- AlP in P42/mnm: HSE (remark: doubtful: it includes the strain energy of another functional's geometry) energy relative to zinc blende 70.53 meV per atom
- Sr2MoWO8 in I-4: WC hole eff. mass (directional harmonic avg.) 2.474 m_e
- AgLa2Y in I-4m2: HISS (remark: without LO-TO splitting) ω_max(Γ) 126 cm-1
- LiSc2TaO6 in R3, +2.25% biaxial strain in the (0001) plane: GGA-PBEsol theoretical Eg 4.10 eV